HISS+SOC predicts that ZnSe (P42/mnm) has a calculated smallest direct gap of 2.832 eV. In experiments on ZnSe (F-43m), the band gap is 2.58 eV (298 K).